Calculated properties

With r²SCAN+SOC, we obtain for ZrRu2 (P63/mmc) (r2SCAN structure) an average carrier speed at the Fermi level of 2.30 ×10⁵ m/s.
With DFT-PBEsol, we obtain for the MnP-type NiSi(010) / about 5 Å of melt-quenched TiN / MnP-type NiSi(010) junction (min. energy over 3 small samples, stack read from bottom to top, orientation relationship: close-packed rows parallel) (remark: the same calculation in r2SCAN missed its lab check; a learned potential made the glass; the film has reacted with the leads) a rigid work of separation at the weakest rigid cut of 3.46 J m-2, a W_sep (relaxed) at the weakest rigid cut of 2.12 J m-2, a rigid work of separation (between the lower NiSi and the TiN) of 3.54 J/m² and a rigid work of separation (between the TiN and the upper NiSi) of 3.46 J/m².
With r²SCAN with HSE06 band edges, we obtain for substitutional ruthenium on the gallium site in GaN (remark: a charge may not be stable; a further charge may be stable) a maximum stable charge state of 3 e.
Calculations on C on Si's site next to N on O's site in alpha-quartz SiO2 (P3221) (charge 0, C1 symmetry, atom: the defect's C, with 3 O and 1 N as neighbours) with DFT-r2SCAN yield an on-site force constant along the stiffest axis (all other atoms fixed) of 42.0 eV/Å², an intermediate principal value of the onsite force-constant tensor Φii (all other atoms clamped) of 37.3 eV/Å² and a lowest eigenvalue of the single-atom Hessian (all other atoms frozen) of 31.8 eV/Å².
With r²SCAN+rVV10, we obtain for TaCl5 adsorbed on a full inhibitor layer of aniline (bound by aniline → C6H6N* + ½ H2; 5.4 per nm²) on bare Cu(111) surface (simulation cell cross-section 1.48 nm²) a nearest-neighbour distance from the molecule's Cl to inhibitor H of 2.78 Å, a h(Ta) of the precursor above the uppermost heavy atom of the unperturbed layer of 3.7 Å and a net molecular charge in the adsorbed state (Bader partitioning) of -0.14 e.
With DFT-r2SCAN, we obtain for Er-doped tetragonal (P42/nmc) HfO₂ with Er on 12.5% of cation sites and compensating vacancies on 3.12% of O sites (fully relaxed, single Hf₂₈Er₄O₆₂ SQS) (remark: the same calculation in r2SCAN+rVV10 missed its lab check; the tetragonal cell is distorted, and is tetragonal only on average) an energy relative to the polar orthorhombic Pca2_1 phase of -0.8 meV per formula unit.
With DFT-PBEsol, we obtain for the asymmetric 33.6° grain boundary (-2 -13 5)/(-3 -3 2) (Σ33) in bcc Ta (remark: not checked against measurements; a lower structure may exist) a GBE of 1.44 J m-2.
With ωB97M(2) with measured sublimation enthalpies, we obtain for the reaction Mo((CH3)3CN)2(N(CH3)2)2(g) + 3/4 NH3(g) → Mo(s) + 5/2 CH3C(CH3)NH(g) + 2 HN(CH3)2(g) + 1/4 CH3CN(g) (remark: the same calculation in ωB97M-V missed its lab check) a ΔHr at 298 K of 1.27 eV.